Simulation summary

r2SCAN run on AgAu2Y (space group P4/mmm, tetragonal) finished: mean atomic volume = 20 Å3/atom